B2Al4Sb5As (space group P3m1, #156); PET-OMAD-S (machine-learned potential); formation energy 0.1 eV per atom
GaAl2P3 (space group Immm, #71); DFT-r2SCAN; formation energy -0.2 eV per atom